Q: What does SevenNet-l3i5+D3(BJ) (machine-learned potential) give for GaO4TlZn (space group R3m, rhombohedral) (on the lattice of ZnTlAlO4)?
A: The compression modulus is 179 GPa.